DFT results

PdSnS4 (P2/m), sheet, 1 layer by r2SCAN meta-GGA → electron affinity 5.49 eV
InCu$_{3}$O$_{2}$ (Cmce, orthorhombic), (110) surface, 6.9 Å thin film by DFT (PBEsol) → electron affinity 4.26 eV
Zn2STe (R3m), (11-20) surface, 4.0 Å film by DFT-LDA → electron affinity 3.41 eV
In$_{4}$GaAs$_{2}$Sb$_{3}$ (Imm2, orthorhombic), (100) surface, 8.9 Å thin film by DFT-LDA → electron affinity 4.16 eV
TlNbOF4 (C2), (100) surface, 4.6 Å film by HSE06 hybrid DFT → electron affinity 3.59 eV
H$_{3}$OBr (R3m, rhombohedral), ultrathin sheet, layer count 2 by r²SCAN+D3(BJ) (remark: doubtful) → electron affinity 2.66 eV
LaCu2F6 (C2/m), (010) surface, 6.1 Å film by DFT (PBEsol) → electron affinity 5.47 eV
YTaO$_{4}$ (Pmn2$_{1}$, orthorhombic), (100) surface, 8.9 Å thin film by vdW-DF3-opt2 → electron affinity 2.26 eV